First-principles data

compound & case & method & remark & C_Q(¹¹⁵In) [MHz] \\
\hline
amorphous InGaZnO4 quenched at 270 K/ps & In atom (bonded to 5 O and 1 H; to 6 O without the defect; 2.02 Å from the defect) at an O vacancy holding one H (charge -1; as H on metal; the missing O was bonded to 2 In and 1 Ga; nearest metals Zn at 1.5 Å, In at 1.9 Å, Zn at 2.1 Å, Zn at 2.6 Å and Ga at 3.0 Å) & LAK on r2SCAN geometries & such values missed their lab check, which had only other elements; a learned potential made the glass; metals trap two of the electrons, and in HSE06 such forms are almost never as stable as charge +1; includes a lasting rearrangement of the glass & 189 \\